Calculated properties

Crystal & System & Theory & Remark & Bond dissociation energy at 0 K [eV] \\
\hline
removal of one fluorine atom from an isolated SiH₂F molecule to leave SiH₂ & - & r2SCAN-D4//ωB97X-D3(BJ) & not checked against measurements & 5.67 \\
removal of one fluorine atom from an isolated SeHF molecule to leave SeH & - & PBE0-D3(BJ)//ωB97X-D3(BJ) & not checked against measurements & 3.20 \\
removal of one hydrogen atom from an isolated IrH₂Cl₂ molecule to leave IrHCl₂ & - & PBE0-D3(BJ)//ωB97X-D3(BJ) & not checked against measurements & 2.69 \\
the gas-phase dissociation GeClBr → GeBr + Cl & - & PBE0-D3(BJ)//ωB97X-D3(BJ) & not checked against measurements & 4.02 \\
the gas-phase dissociation SbH2(vinyl) → SbH(vinyl) + H & - & CCSD(T)//ωB97X-D3(BJ) & not checked against measurements & 2.72 \\
the gas-phase dissociation SiCl2(NCO) → SiCl(NCO) + Cl & - & B2GP-PLYP-D3(BJ)//ωB97X-D3(BJ) & not checked against measurements & 2.88 \\
removal of one oxygen atom from an isolated RuO(OH)₂ molecule to leave Ru(OH)₂ & - & PBE0-D3(BJ)//ωB97X-D3(BJ) & not checked against measurements; a ground state's spin is unsure & 4.58 \\
gas-phase dissociation NiCl2(NHMe2) → NiCl2 + HNMe2 & - & r2SCAN-D4//ωB97X-D3(BJ) & not checked against measurements & 1.43 \\
the gas-phase dissociation ZrCpBr2 → ZrBr2 + Cp & - & ωB97M-V//ωB97X-D3(BJ) & not checked against measurements & 4.81 \\
the gas-phase dissociation Ni(vtms)(CO)2 → Ni(vtms)(CO) + CO & vtms: vinyltrimethylsilane & r2SCAN-D4//ωB97X-D3(BJ) & not checked against measurements & 1.82 \\
the gas-phase dissociation ZnCl(NSi2H6) → ZnCl + NSi2H6 & - & B2GP-PLYP-D3(BJ)//ωB97X-D3(BJ) & not checked against measurements & 3.95 \\
the gas-phase dissociation MgCp(SH) → Mg(SH) + Cp & - & PBE0-D3(BJ)//ωB97X-D3(BJ) & not checked against measurements & 3.45 \\
gas-phase dissociation ZnEt(iPr) → ZnEt + iPr & - & B2GP-PLYP-D3(BJ)//ωB97X-D3(BJ) & not checked against measurements & 2.54 \\
CuCl(CO)(g) dissociating to CuCl(g) and CO(g) & - & CCSD(T)//ωB97X-D3(BJ) & not checked against measurements & 1.89 \\
gas-phase dissociation iPr-amd → (CH3)2CHNCNCH(CH3)2 + CH3 & parent molecule: the neutral radical of the N,N'-diisopropylacetamidinato ligand & ωB97M-V//ωB97X-D3(BJ) & not checked against measurements & 1.09 \\
the gas-phase dissociation CClBrI → CClBr + I & - & ωB97M-V//ωB97X-D3(BJ) & not checked against measurements & 1.57 \\
the gas-phase dissociation WF2 → WF + F & - & PBE0-D3(BJ)//ωB97X-D3(BJ) & not checked against measurements; a ground state's spin is unsure & 6.02 \\
gas-phase dissociation ZnH(OEt) → Zn(OEt) + H & - & PBE0-D3(BJ)//ωB97X-D3(BJ) & not checked against measurements & 3.30 \\
gas-phase dissociation GeH2(NHMe2) → GeH(NHMe2) + H & - & r2SCAN-D4//ωB97X-D3(BJ) & not checked against measurements & 2.95 \\
ZnH(SiH₃)(g) dissociating to ZnH(g) and SiH₃(g) & - & B2GP-PLYP-D3(BJ)//ωB97X-D3(BJ) & not checked against measurements & 2.89 \\
the gas-phase dissociation RuI4 → RuI3 + I & - & r2SCAN-D4//ωB97X-D3(BJ) & not checked against measurements; includes a large, rough spin-orbit shift & 1.85 \\
gas-phase dissociation Si(CH2Ph)(OMe)3 → Si(CH2Ph)(OMe)2 + OCH3 & - & ωB97M-V//ωB97X-D3(BJ) & not checked against measurements & 5.27 \\
gas-phase dissociation AlH(OMe) → AlH + OCH3 & - & r2SCAN-D4//ωB97X-D3(BJ) & not checked against measurements & 3.56 \\
the gas-phase dissociation AuCl(CO) → AuCl + CO & - & CCSD(T)//ωB97X-D3(BJ) & not checked against measurements & 2.27 \\